Relaxed structures from a DFT study of one impact of a neutral 15 eV Ar atom on GaN(0001), with three Cl for every four top Ga atoms; incident along the normal, aimed at a point 0.1 Å from the highest atom, on a line that passes 0.13 Å from Cl 2.1 Å above the top and 0.40 Å from Ga at the top

They can include metastable forms, forms that only their symmetry keeps from distorting, and reference structures, such as a clean host or a free molecule. Many lattices were held, and may come from another functional. Learned potentials proposed many of the starting structures, and made any amorphous part.

A slab after an impact (9 Cl, 72 Ga, 9 H and 72 N atoms), relaxed in RPBE with the first 33 atoms held:
162
Lattice="-5.5028 9.5311 0 -11.0056 0 0 0 0 30.7" pbc="T T F"
H -9.177 0.01 2
H -11.912 1.589 2
H -9.177 3.168 2
H -3.674 3.187 2
H -6.409 4.766 2
H -3.674 6.345 2
H -9.177 6.364 2
H -11.912 7.943 2
H -9.177 9.522 2
N -3.667 0.003 3.02
N -6.42 1.589 2.954
N -0.921 1.589 3.02
N -9.17 3.18 3.02
N -3.667 3.174 3.02
N -11.923 4.766 2.954
N -6.423 4.766 3.02
N -14.672 6.357 3.02
N -9.17 6.351 3.02
N -11.926 7.943 3.02
N -6.42 7.943 2.954
N -14.672 9.528 3.02
Ga -7.298 0.068 3.603
Ga -10.088 1.589 3.639
Ga -4.665 1.589 3.603
Ga -7.298 3.109 3.603
Ga -12.8 3.245 3.603
Ga -10.167 4.766 3.603
Ga -4.586 4.766 3.639
Ga -12.8 6.286 3.603
Ga -7.298 6.422 3.603
Ga -10.088 7.943 3.639
Ga -4.665 7.943 3.603
Ga -7.298 9.463 3.603
N -1.841 0.004 5.603
N -10.091 1.587 5.598
N -4.581 1.587 5.603
N -7.343 3.182 5.602
N -1.84 3.17 5.602
N -10.084 4.764 5.602
N -4.588 4.764 5.597
N -7.343 6.347 5.602
N -12.846 6.358 5.603
N -15.587 7.941 5.603
N -10.091 7.94 5.597
N -12.845 9.524 5.603
Ga -3.668 0.005 6.291
Ga -6.422 1.588 6.274
Ga -0.929 1.586 6.29
Ga -9.17 3.183 6.291
Ga -3.666 3.167 6.29
Ga -11.926 4.764 6.273
Ga -6.431 4.763 6.289
Ga -9.169 6.345 6.29
Ga -14.673 6.359 6.291
Ga -11.934 7.94 6.29
Ga -6.423 7.942 6.273
Ga -14.672 9.522 6.289
N -6.424 1.588 8.267
N -0.92 1.584 8.273
N -9.179 3.173 8.276
N -3.671 3.176 8.273
N -11.927 4.764 8.266
N -6.423 4.762 8.274
N -3.675 6.35 8.275
N -9.174 6.353 8.273
N -11.926 7.938 8.273
N -6.424 7.942 8.267
N -14.676 9.529 8.273
N -9.179 9.527 8.275
Ga -12.84 9.53 8.95
Ga -10.093 1.583 8.955
Ga -4.592 1.588 8.952
Ga -7.343 3.172 8.953
Ga -1.835 3.176 8.95
Ga -10.095 4.766 8.951
Ga -4.591 4.759 8.957
Ga -12.845 6.349 8.953
Ga -7.339 6.354 8.95
Ga -10.093 7.937 8.957
Ga -4.593 7.942 8.951
Ga -7.343 9.527 8.953
N -10.094 1.578 10.938
N -4.591 1.591 10.938
N -12.836 3.173 10.936
N -7.351 3.172 10.942
N -10.095 4.77 10.938
N -4.59 4.754 10.94
N -12.851 6.35 10.94
N -7.337 6.353 10.936
N -10.094 7.931 10.941
N -4.59 7.946 10.937
N -12.836 9.528 10.936
N -7.35 9.529 10.941
Ga -6.423 1.588 11.621
Ga -0.922 1.582 11.621
Ga -9.192 3.174 11.615
Ga -3.66 3.171 11.623
Ga -11.928 4.764 11.622
Ga -6.426 4.762 11.616
Ga -9.166 6.351 11.627
Ga -3.685 6.35 11.613
Ga -11.927 7.936 11.621
Ga -6.425 7.943 11.618
Ga -14.666 9.529 11.618
Ga -9.19 9.526 11.618
N -6.422 1.601 13.609
N -0.919 1.573 13.609
N -9.214 3.175 13.596
N -3.637 3.172 13.612
N -11.926 4.774 13.61
N -6.425 4.756 13.603
N -3.713 6.35 13.593
N -9.143 6.35 13.617
N -11.925 7.928 13.608
N -6.423 7.951 13.601
N -14.641 9.528 13.606
N -9.214 9.525 13.6
Ga -10.087 1.562 14.287
Ga -4.584 1.605 14.294
Ga -12.805 3.173 14.306
Ga -7.381 3.181 14.258
Ga -4.592 4.737 14.285
Ga -10.093 4.784 14.296
Ga -12.887 6.352 14.259
Ga -7.303 6.355 14.31
Ga -10.093 7.916 14.301
Ga -15.593 7.964 14.279
Ga -12.804 9.529 14.303
Ga -7.381 9.526 14.261
N -7.44 3.187 16.223
N -12.952 6.349 16.226
N -7.437 9.525 16.224
N -7.238 0.007 16.317
N -10.077 1.525 16.276
N -4.572 1.635 16.283
N -12.744 3.168 16.325
N -4.584 4.7 16.269
N -10.089 4.816 16.286
N -7.245 6.355 16.324
N -10.089 7.881 16.293
N -15.582 8 16.261
Ga -6.403 1.676 16.942
Ga -9.261 3.172 16.948
Ga -3.775 6.35 16.929
Ga -0.899 1.501 16.952
Ga -3.593 3.173 17.011
Ga -6.406 4.692 16.968
Ga -11.916 4.841 16.963
Ga -9.099 6.346 17.019
Ga -11.921 7.862 16.96
Ga -6.394 8.018 16.962
Ga -14.595 9.523 17.002
Ga -9.257 9.522 16.963
Cl -0.777 0.008 18.878
Cl -6.305 3.085 18.889
Cl -11.809 6.35 18.885
Cl -10.046 3.135 19.04
Cl -4.717 6.34 18.979
Cl -2.944 3.252 19.14
Cl -8.439 6.268 19.144
Cl -13.918 9.396 19.124
Cl -9.938 9.51 19.084
